Simulation summary

4H-SiC (P63mc), interstitial C, 4H polytype, charge -1, Cs symmetry, local vibrational mode: the 2nd highest of 4 by r2SCAN → isotope shift of the harmonic wavenumber (¹³C in place of ¹²C at the defect's C) -32.6 cm-1
ZnGaInO$_{4}$ (P2/m), Li$_{\mathrm{Zn}}$–Si$_{\mathrm{Ga}}$ pair, Ga and Zn ordered in rows, charge 0, C1 symmetry, local vibrational mode: the 4th highest of 4 by r2SCAN (remark: its lab check passed, but had no case like this) → isotope shift of the harmonic wavenumber (³⁰Si in place of ²⁸Si at the defect's Si) -7.4 cm-1
quartz (SiO$_{2}$) (P3$_{2}$21), C$_{\mathrm{O}}$–Hf$_{\mathrm{Si}}$ pair, charge +1, C1 symmetry, local vibrational mode: the only one, mainly a stretch of O-C by r2SCAN (remark: its lab check passed, but had no case like this) → isotope shift of the harmonic wavenumber (¹³C in place of ¹²C at the defect's C) -28.8 cm-1, isotope shift of the harmonic wavenumber (¹⁸O in place of ¹⁶O at an O 1.37 Å from the defect's C) -21.4 cm-1
zinc-blende SiGe, B$_{\mathrm{Ge}}$ center, an ordered alloy, charge -1, Td symmetry, local vibrational mode: the 2nd highest of 2, 3-fold degenerate, in a phonon gap by r2SCAN (remark: its lab check passed, but had no case like this) → isotope shift of the harmonic wavenumber (¹⁰B in place of ¹¹B at the defect's B) 1.7 cm-1
corundum (Al$_{2}$O$_{3}$), C$_{\mathrm{Al}}$–O$_{\mathrm{i}}$ pair, charge +1, C1 symmetry, local vibrational mode: the highest of 4, mainly a stretch of O-C by r2SCAN (remark: its lab check passed, but had no case like this) → isotope shift of the harmonic wavenumber (¹³C in place of ¹²C at the defect's C) -31.8 cm-1, isotope shift of the harmonic wavenumber (¹⁸O in place of ¹⁶O at an O 1.38 Å from the defect's C) -7.9 cm-1
Si-I, Fe$_{\mathrm{i}}$–H$_{\mathrm{i}}$ pair, charge +1, Cs symmetry, local vibrational mode: the highest of 2, mainly a stretch of Si-H by r2SCAN → isotope shift of the harmonic wavenumber (D in place of the defect's H) -397.4 cm-1, harmonic H/D wavenumber ratio (D in place of the defect's H) 1.396, isotope shift of the harmonic wavenumber (³⁰Si in place of ²⁸Si at a Si 1.64 Å from the defect's H) -1.0 cm-1
HfZrO4 (Pc), vacancy of O next to interstitial H, polar orthorhombic phase, Hf and Zr in alternate (001) planes, charge +1, at a 3-fold site of O, C1 symmetry, local vibrational mode: the highest of 3 by r2SCAN (remark: the H fills the vacancy; the structure may be metastable in r2SCAN) → isotope shift of the harmonic wavenumber (D in place of the defect's H) -363.4 cm-1, harmonic H/D wavenumber ratio (D in place of the defect's H) 1.390
monoclinic ZrO2 (P21/c), Ti on Zr's site next to interstitial O, charge 0, C1 symmetry, local vibrational mode: the only one, mainly a stretch of O-O by r2SCAN (remark: its lab check passed, but had no case like this; the structure may be metastable in r2SCAN) → isotope shift of the harmonic wavenumber (¹⁸O in place of ¹⁶O at the defect's O) -25.2 cm-1, isotope shift of the harmonic wavenumber (¹⁸O in place of ¹⁶O at an O 1.47 Å from the defect's O) -24.4 cm-1
monoclinic HfO$_{2}$, Si$_{\mathrm{Hf}}$–H$_{\mathrm{i}}$ pair, charge -1, C1 symmetry, local vibrational mode: the 5th highest of 6, a bend or wag of H across its bond to Si by r2SCAN (remark: its lab check passed, but had no case like this) → isotope shift of the harmonic wavenumber (³⁰Si in place of ²⁸Si at the defect's Si) -3.2 cm-1, isotope shift of the harmonic wavenumber (¹⁸O in place of ¹⁶O at an O 1.63 Å from the defect's Si) -21.4 cm-1
cubic Y2O3 (Ia-3), Si on Y's site, charge +1, C2 symmetry, local vibrational mode: the 2nd highest of 4 by r2SCAN (remark: its lab check passed, but had no case like this) → isotope shift of the harmonic wavenumber (³⁰Si in place of ²⁸Si at the defect's Si) -7.8 cm-1
β-Si$_{3}$N$_{4}$, Mg$_{\mathrm{Si}}$ center, charge 0, Cs symmetry, local vibrational mode: the 4th highest of 6, mostly of atoms other than the defect's Mg, in a phonon gap by r2SCAN (remark: its lab check passed, but had no case like this; a nearby empty level may soften the modes too much) → isotope shift of the harmonic wavenumber (²⁶Mg in place of ²⁴Mg at the defect's Mg) -1.9 cm-1, isotope shift of the harmonic wavenumber (¹⁵N in place of ¹⁴N at an N 1.96 Å from the defect's Mg) -16.6 cm-1
alpha-GaN, N$_{\mathrm{i}}$ center, charge -1, Cs symmetry, local vibrational mode: the highest of 5, mainly a stretch of N-N by r2SCAN → isotope shift of the harmonic wavenumber (¹⁵N in place of ¹⁴N at the defect's N) -15.5 cm-1, isotope shift of the harmonic wavenumber (¹⁵N in place of ¹⁴N at an N 1.45 Å from the defect's N) -19.3 cm-1
diamond (C), N$_{\mathrm{i}}$ center, charge +1, C2 but nearly C2v symmetry, local vibrational mode: the highest of 3, mainly a stretch of C-N by r2SCAN → isotope shift of the harmonic wavenumber (¹⁵N in place of ¹⁴N at the defect's N) -30.6 cm-1, isotope shift of the harmonic wavenumber (¹³C in place of ¹²C at a C 1.25 Å from the defect's N) -35.7 cm-1
diamond-cubic Ge (Fd-3m), C on Ge's site, at the measured lattice, charge 0, Td symmetry, local vibrational mode: the only one, 3-fold degenerate by r2SCAN → isotope shift of the harmonic wavenumber (¹³C in place of ¹²C at the defect's C) -18.8 cm-1
zinc-blende AlAs (F-43m), interstitial H, charge -1, C2v symmetry, local vibrational mode: the 2nd highest of 4 by r2SCAN (remark: the cell may be too small) → isotope shift of the harmonic wavenumber (D in place of the defect's H) -294.8 cm-1, harmonic H/D wavenumber ratio (D in place of the defect's H) 1.403
beta-Ga$_{2}$O$_{3}$ (C2/m), C$_{\mathrm{i}}$ center, charge +4, Cs symmetry, local vibrational mode: the 2nd highest of 4 found about its light atoms by r2SCAN (remark: its lab check passed, but had no case like this; further local modes may be missing) → isotope shift of the harmonic wavenumber (¹³C in place of ¹²C at the defect's C) -38.6 cm-1